Computed values

Q: What does DFT-PBEsol give for trigonal Mg4STe3 in P3m1, No. 156?
A: The lowest optical phonon frequency at Γ (imaginary shown as negative) is 28.54 cm⁻¹, the average ε_∞ is 5.369 and the zero-frequency electronic refractive index (directional average) is 2.317.

Q: What does rVV10 give for trigonal Hf2S2SeTe in P3m1, No. 156?
A: The formation energy per atom is -1.35 eV atom⁻¹.

Task: estimate the DFT-PBEsol result for trigonal IrNaSe2 in P-3m1, No. 164.
Answer: V/N 20.4 A^3/atom

Task: estimate the MACE-MPA-0 (machine-learned potential) result for tetragonal Ag2MgPbSe4 in I-42m, No. 121.
Answer: elastic constant C44 11.71 GPa, Poisson's ratio (Hill) 0.409, longitudinal wave velocity of the polycrystalline aggregate 3.100 km s⁻¹, transverse elastic wave velocity in the polycrystal 1.215 km s⁻¹ and Debye characteristic temperature from elastic data 133.5 K

Q: What does DFT (r2SCAN) give for tetragonal Br4Cs2I2MgZn in I4/mmm, No. 139 (remark: without LO-TO splitting)?
A: The highest optical phonon frequency at Γ is 239 cm⁻¹.

Task: estimate the hybrid DFT (HSE06) result for InGa2PAs2 in Cm.
Answer: theoretical VBM–CBM gap 1.23 eV

Q: What does Stillinger-Weber (force field) give for trigonal SSeZn2 in P3m1, No. 156 (under 1 GPa)?
A: The V/N is 21.2 A^3/atom.

Q: What does PBEsol+D3(BJ) give for monoclinic AuRbSe2Te in C2/c, No. 15?
A: The V/N is 27.9 A^3/atom.